With r2SCAN+U, we obtain for PbNi2V2O8 (R-3) a maximum local magnetic moment of 1.68 μ_B, a net magnetization of 0.00 T and a ferromagnetic stabilization energy relative to the lowest competing magnetic order of -25 meV per magnetic atom.